Computed values

With r2SCAN+rVV10, we obtain for the Na-Sr-Mg-Bi compound Na2SrMgBi2 (Pmc2_1) a gravimetric heat capacity at constant volume (298 K) of 0.252 J/g·K.
With r2SCAN meta-GGA, we obtain for β-GaAgO2 (remark: signs depend on the cell's orientation) a Pockels tensor component r33 of 16.3 pm/V, a Pockels tensor component r23 of -3.69 pm/V, a Pockels tensor component r42 of -1.76 pm/V, a Pockels tensor component r13 of -0.83 pm/V and a Pockels tensor component r51 of 0.13 pm/V.